{"formula": "YFeF6 (yttrium iron fluoride)", "sg": "#225", "xc": "PBEsol", "remark": "doubtful", "CBM effective mass [m_0]": 4.14}
{"formula": "ordered Ba1.5Sr0.5SnO4", "sg": "#8", "xc": "LDA", "CBM effective mass [m_0]": 0.39}